Pmc21 ScAlN2(010) [wurtzite (10-10)] on R-3m RbTbS2(10-11)
functional: r2SCAN+rVV10 with HSE06 band edges
remark: 4f levels left out
VBO (film relative to the substrate): 1.66 eV
CBO (film relative to the substrate): 2.74 eV

AgAlS₂(110)/AuI(001) interface
functional: r2SCAN+rVV10 with HSE06 band edges
VBO (film relative to the substrate): -1.64 eV
CBO (film relative to the substrate): -0.55 eV

Cu₂WS₄(001)/Ag₂BaS₂(0001) interface
functional: r2SCAN+rVV10 with HSE06 band edges
VBO (film relative to the substrate): -1.01 eV
CBO (film relative to the substrate): -0.70 eV

tetragonal PbTiO₃(100)/YSF(10-10) interface
functional: r2SCAN+rVV10 with HSE06 band edges
VBO (film relative to the substrate): 0.87 eV
CBO (film relative to the substrate): 0.19 eV